Calculated properties

crystal  case  theory  remark  effective long-range hopping barrier with the deepest site as energy zero, charge +2 [eV]
oxygen vacancy (V_O) in low-density amorphous InGaZnO$_{4}$ (ρ = 4.75 g/cm³)  model 1 (168 atoms/cell)  HISS  a learned potential made the glass; not checked against measurements  1.67